crystal & space group & functional & formation energy [eV per atom] \\
\hline
Ti3CoCGe2 & #227 & DFT (PBE) & -0.7 \\